Task: estimate the r2SCAN result for Zn₅Ga [Amm2, No. 38].
Answer: interband ε2 (0.5 eV) 47, interband ε2 (0.75 eV) 51, interband ε2 (1 eV) 53, interband ε2 (1.25 eV) 42, interband ε2 (1.5 eV) 46 and interband ε2 (2 eV) 52

Task: estimate the r2SCAN result for BaScZn₂ [P4/mmm, No. 123].
Answer: interband ε2 (3 eV) 8.6 and interband ε2 (5 eV) 5.0

Q: What does r2SCAN give for MnFe₂Rh₃ [P4/mmm, No. 123]?
A: The interband ε2 (3 eV) is 21 and the interband ε2 (5 eV) is 7.5.

Q: What does r2SCAN give for La₂Pd₅Zn₃ [Ibam, No. 72]?
A: The interband ε2 (3 eV) is 13 and the interband ε2 (5 eV) is 6.6.

Q: What does r2SCAN give for Mg₁₅Sb [P-6m2, No. 187]?
A: The interband ε2 (3 eV) is 4.2 and the interband ε2 (5 eV) is 0.92.

Q: What does r2SCAN give for Eu₂O₂S [P-3m1, No. 164]?
A: The interband ε2 (0.5 eV) is 13, the interband ε2 (0.75 eV) is 7.1, the interband ε2 (1 eV) is 5.3, the interband ε2 (1.25 eV) is 2.7, the interband ε2 (1.5 eV) is 1.4 and the interband ε2 (2 eV) is 1.9.

Task: estimate the r2SCAN result for Cu₄ZnSi [Cmcm, No. 63].
Answer: interband ε2 (3 eV) 7.7 and interband ε2 (5 eV) 7.2

Task: estimate the r2SCAN result for TiNb5C5 [C2/m].
Answer: interband ε2 (3 eV) 14 and interband ε2 (5 eV) 12

Task: estimate the r2SCAN result for La2RuAu [P4/mmm].
Answer: interband ε2 (0.5 eV) 45, interband ε2 (0.75 eV) 29, interband ε2 (1 eV) 25, interband ε2 (1.25 eV) 23, interband ε2 (1.5 eV) 21 and interband ε2 (2 eV) 23

Q: What does r2SCAN give for Zr₂PdGa₃ [P6₃/mmc, No. 194]?
A: The interband ε2 (3 eV) is 13 and the interband ε2 (5 eV) is 13.

Q: What does r2SCAN give for TaRu₂Zn [P4/mmm, No. 123]?
A: The interband ε2 (0.5 eV) is 43, the interband ε2 (0.75 eV) is 13, the interband ε2 (1 eV) is 7.3, the interband ε2 (1.25 eV) is 12, the interband ε2 (1.5 eV) is 15 and the interband ε2 (2 eV) is 21.

Q: What does r2SCAN give for Pd₃InBi₂ [Cmcm, No. 63]?
A: The interband ε2 (0.5 eV) is 138, the interband ε2 (0.75 eV) is 73, the interband ε2 (1 eV) is 43, the interband ε2 (1.25 eV) is 32, the interband ε2 (1.5 eV) is 24 and the interband ε2 (2 eV) is 13.